According to HSE06+D3(BJ)//r²SCAN+rVV10, one adsorbed Co atom on the bare (10-10) surface of AlN (remark: the same calculation in r2SCAN+rVV10 missed its lab check on metal adatoms; functionals disagree on its spin) has an atomic adsorption energy with respect to the isolated atom (negative means binding) of -2.346 eV. At the detailed balance with unit sticking on rev-vdW-DF2 level, O2/HfSi(210) (Si termination, lattice parameters b < c < a) (remark: this method missed its lab check on binding energies; some starts fell apart, so it may be short-lived) shows a log10 of the rate constant for desorption in s⁻¹ at 200 °C of -13.8, a log10 of the rate constant for desorption in s⁻¹ at 300 °C of -8.6 and a log10 of the rate constant for desorption in s⁻¹ at 400 °C of -5.0. At the ωB97M-V//ωB97X-D3(BJ) level, gaseous Fe(C2H4)(CO)3 (name: tricarbonyl(ethylene)iron) (remark: a ground state's spin is unsure) shows an energy of the optimised cation relative to the vertically ionised molecule of -0.78 eV. According to PBE0-D3(BJ), the gas-phase reaction Ge(OiPr)2 → Ge(OiPr) + OiPr has a d_reactant(Ge-O), leaving ligand of 1.793 angstrom, a summed Wiberg-Mayer bond order to the departing ligand of 0.90, a k_rel (relaxed force constant) of the bond undergoing dissociation of 332 N/m, a sum of Bader atomic charges over the leaving ligand in the reactant of -0.64 e and an electronic dissociation energy to unrelaxed fragments of 392 kJ mol⁻¹. According to PBEsol, rutile-phase TiO2 with 1 magnesium substituted for titanium and 1 interstitial magnesium for every 8 formula units (lowest in energy of the configurations sampled, zero-stress P1 structure, undistorted rutile axes a ≤ b, monodomain at 0 K with strain held fixed) (remark: the same calculation in r2SCAN+rVV10 missed its lab check; undoped rutile TiO2 comes out much too soft) has a secant permittivity along c between ±1 MV/cm of 54.0, a field-induced polarization at 1 MV/cm along c (stiffer field polarity) of 4.56 μC cm⁻², an energy storage density at 1 MV/cm in the stiffer direction along the c axis of 2.23 J/cm³, an induced polarization at 1 MV/cm in the softer direction along the c axis of 4.82 μC cm⁻² and a Wst at 1 MV/cm (field along the softer of ±c) of 2.41 J/cm³. At the B2GP-PLYP-D3(BJ)//ωB97X-D3(BJ) level, the gas-phase EI fragmentation TiHCl3 + e⁻ → [TiCl3]⁺ + H + 2e⁻ (remark: not checked against measurements) shows a thermochemical threshold Eth(0 K) of 10.92 eV. According to one-shot HSE06 on r²SCAN+rVV10 orbitals and geometries, a slab model of the orthorhombic Pca21 ZrO2 (001) surface (free-standing, 2 cation layers) ([001] polar axis, F⁻ ions added on the positive face and oxygen replaced with fluorine on the negative, 1 per face per 27 Å², face polarity from the unrelaxed cut) (remark: not checked against measurements; the film left that phase as it relaxed, and what it became depends on the search; the k-mesh can miss a band edge) has an ionization energy at the positive polar face of 9.53 eV, an IP (P⁻ surface) of 8.66 eV, an electron affinity χ of the positively poled surface of 4.16 eV, an electron affinity χ of the negatively poled surface of 3.29 eV and a theoretical band-gap energy (counting any surface states) of 5.37 eV. At the PBEsol on HSE06 geometries level, Y on Si's site in 4H-SiC in P63mc (4H polytype, charge 0, spin 1/2, on the quasi-cubic site of Si, about Cs symmetry, nucleus: Y with 5 C at 2.20 to 2.91 Å, part of the defect, 2.23 Å from the atom with the most spin) shows a Voronoi spin population of the atom of 0.087 electrons. At the transition-state theory on HSE06-D3(BJ)//r²SCAN+rVV10 level, the etch step (*Si)Si(OH)3 + H2O(g) + H2O(g) → *SiH + H2O(g) + Si(OH)4(g) (H2O breaking the last Si-Si back bond, with a second H2O as the proton's relay; once the site has reacted with 2 H2O) on H-terminated Si0.5Ge0.5(100)-(2×1) with one H per dimer atom (on the Si atom starting with three Si–O bonds (1.63, 1.64, 1.65 Å) and one Si–Si bond (2.36 Å), rupture of the 2.36 Å bond, 1.22 nm² per cell) (remark: r2SCAN+rVV10 missed its lab check on barriers; one random arrangement of the alloy) shows a log10 k (k in s⁻¹, reaction from the adsorbed state, 25 °C) of -4.4, a log10 k (k in s⁻¹, reaction from the adsorbed state, 250 °C) of 2.7 and a log10 k (k in s⁻¹, reaction from the adsorbed state, 600 °C) of 6.5. According to harmonic transition-state theory on r²SCAN+rVV10//rev-vdW-DF2, the reaction Ir(cod)(Cp)* → Ir(cyclo[CCHCHCHCH])(cod)* + H* on Ir(111) (cod: 1,5-cyclooctadiene) (remark: the same calculation in rev-vdW-DF2 missed its lab check on barriers; the barrier may be too low, as DFT didn't follow the whole path) has a log10(k1/s⁻¹), forward step, T = 200 °C of 13.0, a log10(k1/s⁻¹), forward step, T = 300 °C of 12.9, a log10(k1/s⁻¹), forward step, T = 400 °C of 12.9, a log10 of the backward rate constant in site⁻¹ s⁻¹ at 300 °C and unit coverages of -14.2 and a reactive sticking coefficient at 300 °C (log10) of 0.0. According to r²SCAN with semicore states, an In atom (bonded to 6 O at 2.08 to 2.32 Å) in amorphous indium-gallium oxide (1:5 In:Ga) (pristine, quenched model 1) (remark: such values missed their lab check, which had only other elements; a learned potential made the glass) has a ¹¹⁵In quadrupolar coupling constant C_Q of 275 MHz. According to PBEsol at r²SCAN's lattice, Al on Si's site next to Al on Si's site in alpha-quartz SiO2 in P3221 (charge -1, C1 symmetry) has a mean separation of the defect's aluminum atom from 3 neighbouring oxygen atoms of 1.730 angstrom. At the r²SCAN-D4//ωB97X-D3(BJ) level, gas-phase ligand exchange between ScBr3 and Al(CH3)3 to form Sc(CH3)Br2 and Al(CH3)2Br (remark: not checked against measurements) shows a heat of reaction ΔH at 298 K of 47.4 kJ mol⁻¹. According to PBEsol ΔSCF on HSE06 geometries, a Si atom (bonded to 1 O at 1.66 Å and 4 C at 1.87 to 2.01 Å; bonded to the added C; 0.3 Å into the 4H-SiC from the interface at the C face (000-1) of 4H-SiC) at interstitial C (charge -1; spin moment 1 μB; 2.2 Å into the 4H-SiC from the interface at the C face (000-1) of 4H-SiC) in a stack of SiO2/4H-SiC structure with polar interfaces (remark: atoms' shifts narrowly missed their lab check; one small model of the interface; the frozen core made Si's shifts 12% too large in test molecules) has a Si 2p binding energy shift due to initial-state effects, relative to the line averaged over the 4H-SiC interior before the defect is introduced of -0.45 eV and a final-state shift ΔE_final(Si 2p) vs. the mean line inside defect-free 4H-SiC of 0.18 eV. At the transition-state theory on optB88-vdW//r²SCAN+rVV10 level, H2 adsorbed on wz-CoO(0001) with 5.7 bridging OH nm⁻², as a model of the native oxide on cobalt (at a gas pressure of 10 Pa, in a 1.40 nm² simulation cell) (remark: not checked against measurements; this method nearly closes the oxide's gap) shows a log10 of the equilibrium fractional coverage by the intact molecule at 250 °C, ignoring reactions of -7.9. At the r²SCAN with a full core hole level, an O atom (neighbours Ga at 1.95 Å (which has 5 O), In at 2.15 Å (6 O), In at 2.19 Å (5 O), In at 2.31 Å (6 O)) in amorphous multicomponent oxide with In, Ga and Zn cations in a mole ratio of 4:1:1 (defect-free quenched configuration #2, spectral broadening 1 eV, measured ZnO peak used as the energy calibration standard) (remark: such values missed their lab check; a learned potential made the glass) shows an onset energy of the oxygen K-edge NEXAFS spectrum at the 0.25 Mb level of 532.05 eV, an O K-edge XAS intensity-weighted average energy (IWAE, 528–548 eV) of 538.30 eV, an energy position of peak 1 of 2 in the O K-edge X-ray absorption near-edge structure of 533.4 eV and a position of the 2nd of 2 oxygen K-edge absorption peaks of 539.0 eV. According to r²SCAN+rVV10, (Li, Ti)-codoped w-GaN with Li on 4.17% and Ti on 8.33% of cation sites (unstressed single-domain crystal, disorder represented by a single Ga42Ti4Li2N48 quasirandom cell) has a frozen-ion piezoelectric constant e33 of -0.94 C/m2, an ion-relaxation contribution to e33 of 1.77 C/m2 and a C33 at fixed internal atomic coordinates of 436 GPa. According to ωB97M-V without VV10//ωB97X-D3(BJ), gaseous SiHCl2I (name: dichloroiodosilane) (remark: not checked against measurements) has an electronic contribution to the mean static polarizability of 12.9 Å^3. According to RPBE + transition-state theory with a kT/h prefactor, a regular Si-O bond near the interface of SiO2 on Si0.75Ge0.25(001) strained to Si (0.6 Å into the Si0.75Ge0.25 from interface 1, total charge 0, reaction: Si-O + H2 → Si-H + H-O) (remark: one path at one site in one model; not checked against measurements) has a log10 of the ZPE-corrected reverse rate constant in s⁻¹ at 125 °C of 8.2 and a log10 of the ZPE-corrected reverse rate constant in s⁻¹ at 400 °C of 10.3. At the HSE06 level, O vacancy with 2 added H atoms near the amorphous Al2O3/amorphous InGa3Zn2O8 interface (0.3 Å into the a-InGa3Zn2O8 from interface 1) (remark: one site in one model; includes a wider rearrangement of the stack; a lower structure may be missing; not checked against measurements) shows an EB (positive = exothermic binding) from 2 atomic H, same charge +2 on both sides of the reaction of 4.63 eV and an Eb relative to 2 free H atoms (positive if bound), EF at the CBM of a-InGa3Zn2O8 of 4.63 eV. According to LAK on r²SCAN geometries, an O atom (bonded to 2 In and 2 Zn; 3.63 Å from the defect) at interstitial H (charge -1; as a hydroxyl; nearest metals Ga at 2.5 Å, Zn at 2.8 Å, In at 2.9 Å, Ga at 3.0 Å and Zn at 3.3 Å) in amorphous multicomponent oxide with In, Ga and Zn cations in a mole ratio of 1:1:2 (remark: such values missed their lab check; a learned potential made the glass; metals trap two of the electrons, and in HSE06 such forms are almost never as stable as charge +1; includes a lasting rearrangement of the glass) has a nuclear quadrupole coupling constant C_Q of ¹⁷O of 2.97 MHz. At the r²SCAN+rVV10 level, the reaction Si-N + NH3 → Si-NH2 + H-N of one molecule with one Si-N bond in Si4O5N2 (amorphous) (at one 1.81 Å bond picked for a low transition state, with the attacked Si bonded to 2 O and 2 N, and the leaving N to 3 Si at angles of 86° and 150° to the bond, with the molecule beside it, before it reacts) (remark: a learned potential made the glass; other bonds change too) shows a QTAIM charge of the attacked Si center of 3.17 e, a Bader charge on the leaving N atom of -2.30 e, a Bader charge on the N atom of the molecule of -1.32 e and a QTAIM charge of the transferred H atom of 0.46 e. At the RPBE level, Ni-site Al (AlNi) in MnP-type NiSi (remark: not checked against measurements) shows a lowest principal elastic dipole moment (positive sign: defect expands the lattice) of 5.4 eV, a median of the three elastic dipole tensor eigenvalues (positive when the crystal tends to expand) of 8.0 eV and a maximum eigenvalue of the elastic dipole tensor Pij (positive = expansive) of 9.8 eV. According to PBEsol, Ru-site P at an ⟨a⟩ edge dislocation of the prismatic slip system in Ru in P6_3/mmc, #194 (dislocation with 1/3⟨11-20⟩ Burgers vector on the (1-100) slip plane, line sense along [0001], supercell length 8.5 Å per defect along the line) (remark: the same calculation in r2SCAN missed its lab check in other metals) has an Eb to the dislocation, positive if attractive of 2.27 eV. According to r²SCAN ΔSCF on r²SCAN+rVV10 geometries, a C atom (bonded to O and Ru, and to 2 Ru and Al of the surface; one of 3 alike) of intact adsorbed tricarbonyl(1,3-cyclohexadiene)ruthenium on bare RuAl(110) (coverage 1.00 per nm²) (remark: its lab check passed, but had no case like this) has a C 1s BE (vs. EF, one-point calibration to experiment) of 285.42 eV. At the PW6B95-D3(BJ)//ωB97X-D3(BJ) level, the reactant-side complex (gas-phase oxidative addition, CuI + HCl → CuHClI) (singlet state) (remark: not checked against measurements) shows a H_rel (298 K, separated reactants as zero) of -65.3 kJ mol⁻¹. According to RPBE//rev-vdW-DF2, the reaction SiH3CH3* → CH3* + SiH3* on Sc/Si-terminated ScSi(010) (axes c < a < b) has a forward activation barrier from the adsorbed reactant of 0.61 eV and a transition-state energy referenced to the vapour-phase reactant of 0.14 eV. At the r²SCAN+rVV10 level, the reaction Si-O + H2O → Si-OH + H-O of one molecule with one Si-O bond in organosilicate glass (SiCOH) in porous form (methyl:Si = 2:3, cell formula Si27C18O45H54) (single reaction site picked for a low TS: breaking bond 1.61 Å, first shell of attacked Si 4 O, first shell of leaving O 2 Si, angle at leaving atom 133°) (remark: not checked against measurements; the glass is a bond-switching model) shows a ΔE(free molecule + empty glass → pre-reaction complex) of -0.41 eV. At the PBEsol level, a supported Co_3 cluster on bare RuO2(110) (most stable three-dimensional or standing geometry) (remark: the slab's magnetism may be an artefact) shows a shortest Co-Co bond length in the cluster of 2.15 angstrom, a minimum distance to surface O atoms of 1.85 angstrom, a Bader charge transfer from the cluster to the support (positive when the cluster loses electrons) of 1.29 e, a net spin magnetization of the cluster by Hirshfeld partitioning of 6.0 μB and a binding energy of the cluster to the surface, relative to the free cluster in the same frozen geometry (positive if bound) of 6.74 eV. According to LDA, (La + P)-doped rutile TiO2 (8-f.u. cell, Ti sites substituted with 1 La and 1 P) (lowest-energy configuration found, relaxed to zero stress, space group P1, parent rutile axes with a ≤ b) (remark: not checked against measurements; the rutile cell is partly reconstructed; undoped rutile TiO2 comes out much too soft; includes local shifts around the defects) has an average polar shift of Ti in the a direction of 0.028 angstrom, a b component of the average Ti polar displacement of 0.057 angstrom, a mean Ti polar displacement ⟨uc⟩ of 0.070 angstrom and an ionic dipole moment per unit volume from formal charges of 49.6 μC cm⁻². At the rev-vdW-DF2 level, Pt_2 cluster on 1L-MoS2 (unreacted with the surface) (remark: the same calculation in r2SCAN+rVV10 missed its lab check) shows an energy of the heaped or upright form less the flat-lying form of 0.67 eV. At the DD-RSH-CAM level, Ga-site Zr (ZrGa) in cubic GaAs (remark: this method missed its lab check on levels) shows a ZPL for capture of a valence-band hole (initial charge state 0) of 1.10 eV, a lattice reorganization energy λ (h⁺ capture, initial q = 0) of 0.11 eV, a free-to-bound emission peak (radiative hole capture, initial q = 0) of 0.99 eV and an emission bandwidth at 300 K for hole capture by a center of charge 0 of 0.18 eV.